Computed values

[LDA] ScLaSi2 (space group Amm2): calculated bandgap = 0.00 eV
[r²SCAN] SrCuGe (space group P63/mmc), +0.8% biaxial strain in the (11-20) plane: mean atomic volume = 23.6 Å^3/atom
[HSE06] InY₂Zn (space group P4/mmm), uniaxial [001] strain of -1.2%: lowest q = 0 optical phonon frequency ν_opt (minus sign if imaginary) = 104.5 1/cm
[r2SCAN+D3(BJ)] ordered Hf₀.₅Ti₀.₅SeTe (space group Pm), biaxially strained by +0.5% in the (100) plane (remark: without LO-TO splitting): maximum zone-center phonon frequency (no LO-TO splitting) = 268 1/cm
[PBEsol] Ag₂CdGeSeTe₃ (space group Cm): lowest q = 0 optical phonon frequency ν_opt (minus sign if imaginary) = 26.89 1/cm
[r²SCAN] ordered Hf₀.₂₅Zr₀.₅Ti₀.₂₅O₂ (space group Pm), biaxially strained by +2% in the (001) plane: unit cell dimension a = 6.485 Å, lattice constant b = 4.038 Å, cell parameter along the c axis = 9.190 Å, calculated density = 3.704 g/cm3, mean nearest-neighbour distance = 1.942 Å, minimum first-shell coordination distance d_min of O = 1.804 Å
[optB88-vdW] SrCu2O3 (space group Pmmn): calculated bandgap = 0.00 eV
[PET-OMat-S (machine-learned potential)] BaAg2S2 (space group I41/amd) (remark: without LO-TO splitting): maximum zone-center phonon frequency (no LO-TO splitting) = 323 1/cm
[r²SCAN] Cl₆In₂PbSr (space group R3): calculated density = 3.637 g/cm3, mean nearest-neighbour distance = 2.926 Å, unit cell dimension a = 7.883 Å, cell parameter along the c axis = 18.76 Å, average nearest-neighbor distance at the 6-coordinate Sr site = 2.890 Å
[PET-OMAD-S (machine-learned potential)] C₂MoNZr₂ (space group P3̄m1): G_Hill = 157.1 GPa, E_VRH = 391.5 GPa, C11 = 446.8 GPa, C12 = 154.3 GPa, C13 = 168.9 GPa, C33 = 434.2 GPa
[PBEsol] ordered Ga₀.₄Al₀.₆N (space group I4/mmm), [110]–[001] shear strain: +2.4% (remark: without LO-TO splitting): maximum zone-center phonon frequency (no LO-TO splitting) = 763 1/cm
[MACE-MPA-0 (machine-learned potential)] AgRh₂Ru₃ (space group P3m1): formation enthalpy = 0.17 eV atom⁻¹
[PBEsol] ordered SrLaAgSe₀.₅S₂.₅ (space group Cm) (remark: without LO-TO splitting): maximum zone-center phonon frequency (no LO-TO splitting) = 294 1/cm
[PBEsol] AlCOY (space group R3̄m): lowest q = 0 optical phonon frequency ν_opt (minus sign if imaginary) = 105.8 1/cm
[LDA] PbSe₆Sn₅ (space group C2/m): mean atomic volume = 26.0 Å^3/atom
[PBEsol] AgAuPd (space group I4mm): formation enthalpy = -0.08 eV atom⁻¹
[M06-SX] ordered Cs₀.₅Rb₀.₅LiSe (space group P4mm): calculated bandgap = 3.35 eV
[SCAN] AgGeO₄Sc (space group I4̄): calculated bandgap = 2.24 eV
[OFR2] MnSiO3 (space group R-3), +1.6% biaxial strain in the (0001) plane: maximum atom-resolved spin moment = 4.433 μ_B
[vdW-DF2] GeTiZr (space group I4/mmm): formation enthalpy = -0.55 eV atom⁻¹
[r²SCAN] HfPtRhZn (space group I4̄m2): unit cell dimension a = 4.147 Å, cell parameter along the c axis = 7.231 Å, calculated density = 14.47 g/cm3, mean nearest-neighbour distance = 2.751 Å
[TM] CdKSb (space group P6₃/mmc): formation enthalpy = -0.34 eV atom⁻¹
[PBEsol] CdGeLi₂Se₂Te₂ (space group Fmm2): electron effective mass = 0.23 m_e
[vdW-DF-C09] C₄Mo₃Ti₄Zr (space group R3m): mean density of states in a window of roughly ±0.4 eV centred on EF = 0.854 states/eV per atom